compound; symmetry; case; method; remark; result; experimental value
β-SrCN2; R-3m, #166; -; GGA-PBEsol; -; min. optical phonon freq. at Γ (imag. as negative) 202.9 cm-1; -
Sn2F3Br; Cmcm, #63; -; DD-PBE0; -; calculated smallest valence-to-conduction band gap at the same k-point 4.356 eV; -
Rb2AuCl; Cmcm, #63; under uniaxial strain of -2.4% in the [010] direction; PET-OMAD-S (machine-learned potential); without LO-TO splitting; top zone-centre optical mode 161 cm-1; -
KTlSr2Br6; R3, #146; -; r²SCAN; -; ΔH_f -2.1 eV per atom; -
Ag3Ga; Pm-3m; -; HSE; -; "DOS within ~0.2 eV of E_F 0.263 states/eV per atom; average electron speed at the Fermi level 12.92 10⁵ m/s"; -
Hf3Ti6CN2; C2/m, #12; -; PET-OMat-S (machine-learned potential); -; ΔH_f -0.8 eV per atom; -
WV; Pm-3m, #221; -; r²SCAN; -; cell volume per atom 14 Å3/atom; -
Ba3SSe2; C2/c, #15; -; GGA-PBEsol; -; ΔH_f -2.1 eV per atom; -
SiTe2; Ibam, #72; +0.75% equibiaxial strain in (001); vdW-DF-cx; -; cell volume per atom 33 Å3/atom; -
Sr3PBr3; Pm-3m; -; DFT-LDA; -; cell volume per atom 31 Å3/atom; -
GaAlNP; R3m; at 4 GPa; GGA-PBEsol; -; cell volume per atom 15 Å3/atom; -
TaNi4; I4/m, #87; -; HSE; without LO-TO splitting; top zone-centre optical mode 245 cm-1; -
MgCd2SeTe2; Imm2, #44; -; GGA-PBEsol; -; cell volume per atom 32 Å3/atom; -
Cu3AsO2Se2; C2, #5; -; MACE-MPA-0 (machine-learned potential); doubtful: the cell is unstable against strain in DFT; "arithmetic mean of the Voigt and Reuss shear moduli 13.00 GPa; aggregate Young's modulus Y (VRH) 36.22 GPa; ν (Hill average) 0.393; polycrystalline P-wave velocity 3.607 km s⁻¹; polycrystalline transverse sound velocity 1.515 km s⁻¹; Debye temperature from elastic wave velocities 199.6 K"; -
SrThF6; R-3, #148; -; PET-MAD-S 1.6 (machine-learned potential); -; B_0 32 GPa; -
CaVMnP2; I-4m2, #119; -; MACE-MPA-0 (machine-learned potential); "doubtful: it relaxed to a cell whose proportions differ from the given one's by over 8%; without LO-TO splitting"; top zone-centre optical mode 316 cm-1; -
TaNbMo2; P4/mmm; -; DFT-LDA; -; ΔH_f -0.2 eV per atom; -
VAu4; I4/mmm, #139; -; HSE03; -; DOS within ~0.2 eV of E_F 0.483 states/eV per atom; -
Ta2O5; Cmmm, #65; -1% equibiaxial strain in (001); r²SCAN; -; calculated E_g 2.7 eV; unstrained Ta2O5 (phase not stated): band gap = 4.0 eV (approximate)
HfTi2ZrN4; P3m1, #156; -; DFT-LDA; -; ΔH_f -2.1 eV per atom; -
MgHgTe2; P-4m2, #115; ε_biax = +1% in the (001) plane, all other strains zero; GGA-PBEsol; -; "strain energy per atom 1.742 meV per atom; mean biaxial stress (tension positive) 0.805 GPa"; -
Sr2Si3Al5; P-4m2, #115; keeping the Sr2Ga3Al5 lattice; r²SCAN; -; "avg. NN distance r_NN 2.767 Å; first-shell ⟨d⟩ at the Si site 2.560 Å"; -
PtCuPTe2; Cmc21, #36; -; GGA-PBEsol; -; ΔH_f -0.2 eV per atom; -
ZnAg3; Pm-3m, #221; -; MS2; -; "DOS within ~0.2 eV of E_F 0.269 states/eV per atom; average electron speed at the Fermi level 12.23 10⁵ m/s"; -
NiRhAl2; R3m, #160; keeping the NiAgAl2 lattice; HSE; -; calculated E_g 0.0 eV; -
Al2Ga2SbAs3; Pmm2; -; PET-OMat-S (machine-learned potential); -; Debye temperature from elastic wave velocities 318.6 K; -
CsPN2; Fd-3m; -; GGA-PBEsol; -; calculated E_g 2.7 eV; -
V4Ni; Fmmm, #69; -; PET-OMat-S (machine-learned potential); -; cell volume per atom 13 Å3/atom; -
In2Te; Cmcm, #63; +1% equibiaxial strain in (100); PET-OMAD-S (machine-learned potential); without LO-TO splitting; top zone-centre optical mode 114 cm-1; -
Cd3Zn2Se4Te; Imm2, #44; -; HSE; -; cell volume per atom 28 Å3/atom; -
Al5P2As3; C2, #5; -; GGA-PBEsol; doubtful; electron band mass 0.31 m₀; -
ZrFe4Pd; F-43m; -; r2SCAN+SOC; -; net magnetic moment μ 1.6 μB per atom; -